Calculated properties

HfNb3C2P2 (space group P3m1) by PBEsol => lowest zone-centre optic mode frequency (negative when imaginary) 114.0 1/cm
ScGeIO₆ (space group P312) by HISS => lowest zone-centre optic mode frequency (negative when imaginary) -93.11 1/cm
Cu₃SbS₄ (space group P4̄3m) by SevenNet-l3i5 (machine-learned potential) => shear modulus (VRH average) 17.27 GPa, polycrystalline Young's modulus (Hill) 47.73 GPa, stiffness matrix element C11 80.64 GPa, stiffness matrix element C12 60.95 GPa, stiffness matrix element C44 25.14 GPa, ν_VRH 0.382
PbSbO₂I (space group Cmcm) by PBEsol => V/N 21.3 Å3/atom
Rb4BeP2 (space group R-3m) by r2SCAN => V/N 36.3 Å3/atom
SnSi₇ (space group R3) by r2SCAN => unit cell dimension a 9.697 Å, unit-cell parameter c 5.810 Å, crystal density 3.320 g/cm3, mean nearest-neighbour distance 2.371 Å, shortest bond length from Si to its first coordination sphere 2.322 Å, longest Si–neighbour distance in the first coordination sphere 2.615 Å
InGaPSb (space group Pmm2) by HSE06 (remark: without LO-TO splitting) => maximum zone-center phonon frequency (no LO-TO splitting) 323 1/cm
AuInTe2 (space group I-42d) by optB88-vdW => E_form -0.16 eV per atom
Mg₆ZnO₇ (space group R3̄m) by PBEsol => bulk modulus K 164 GPa
CoPd₇ (space group I4/mmm) by PBEsol+SOC => average DOS within approximately ±0.2 eV of the Fermi level 1.502 states/eV per atom, maximum local spin moment 2.139 μ_B, maximum absolute m_orb over all atomic sites 0.136 μ_B
Hg₆S₅Te (space group P3m1) by PBEsol => stiffness matrix element C44 11.55 GPa, ν_VRH 0.381, speed of sound (longitudinal, polycrystalline) 3.102 km/s, transverse wave speed c_T in a polycrystalline solid 1.359 km/s, Debye characteristic temperature from elastic data 152.7 K
K₂LuInO₄ (space group P2/m) by PBEsol => calculated bandgap energy 2.36 eV
LaPtBi₂ (space group P4/nmm) by rev-vdW-DF2 => E_form -0.72 eV per atom
Rh₅Al (space group P4/mmm) by r2SCAN => crystal density 11.01 g/cm3, mean nearest-neighbour distance 2.618 Å, unit cell dimension a 2.740 Å, unit-cell parameter c 10.88 Å, average Rh-site bond length (12 nearest neighbors) 2.696 Å
BaAgGa₃ (space group I4̄m2) by PET-MAD-S 1.6 (machine-learned potential) => bulk modulus K 50 GPa
hexagonal lithium phosphide by LDA => average electron effective mass 0.28 m₀
lanthanum trialuminide (space group Pm3̄m) by vdW-DF2 => V/N 24.0 Å3/atom
2H-tungsten diselenide (space group P6₃/mmc), -0.5% uniaxial strain along [11-20] by HSEsol => calculated minimum direct band gap 1.952 eV [lab value: unstrained WSe2 (2H, P63/mmc): smallest direct gap = 1.71 eV (77 K, A exciton transition energy, exciton binding not added)]
Na₂BeGeSe₃S (space group P1), +0.75% biaxial strain in the (001) plane by HLE17 => calculated bandgap energy 2.56 eV
InCuSn (space group F4̄3m) by PET-OMat-S (machine-learned potential) => E_form -0.01 eV per atom
chalcopyrite magnesium silicon arsenide (space group I4̄2d), at 1 GPa by r²SCAN+D3(BJ)-ATM (remark: without LO-TO splitting) => maximum zone-center phonon frequency (no LO-TO splitting) 404 1/cm
CsNa₂BiBr₆ (space group R3), -1.2% biaxial strain in the (0001) plane by r2SCAN => lowest zone-centre optic mode frequency (negative when imaginary) 30.24 1/cm, average high-frequency dielectric constant 3.256, orientationally averaged refractive index in the long-wavelength limit 1.804, extraordinary minus ordinary refractive index -0.015
ScTi₅ (space group P6̄2m) by PBEsol => lowest zone-centre optic mode frequency (negative when imaginary) 139.3 1/cm
CdSnS2 (space group Amm2) by r²SCAN+rVV10 => lowest zone-centre optic mode frequency (negative when imaginary) 44.32 1/cm
MgCdGe₂As₄ (space group I4̄), -1% uniaxial strain along [100] by PBE0 => calculated minimum direct band gap 1.690 eV, strain energy 0.469 meV per atom, uniaxial normal stress (compression negative) -0.595 GPa
SbAsO₄ (space group I4₁/a) by PBEsol => E_form -1.25 eV per atom
Hg₄Se₃Te (space group Pmm2), on the lattice of Cd4Se3Te by r2SCAN => calculated bandgap energy 0.00 eV
SnCGeSi₅ (space group Pmm2), +2.25% shear strain between [001] and [010] by PET-MAD-S 1.6 (machine-learned potential) => lowest zone-centre optic mode frequency (negative when imaginary) 81.53 1/cm
Rh₅Sb₃ (space group Cmmm) by r2SCAN => V/N 16.4 Å3/atom
MgCdSSe (space group Pmm2), +1.6% biaxial strain in the (010) plane by DD-RSH-CAM => calculated minimum direct band gap 3.139 eV
Mn₂InGa (space group P4/mmm) by r2SCAN (remark: without LO-TO splitting) => maximum zone-center phonon frequency (no LO-TO splitting) 210 1/cm
Ga2STe2 (space group I41md) by PBEsol => lowest zone-centre optic mode frequency (negative when imaginary) 34.13 1/cm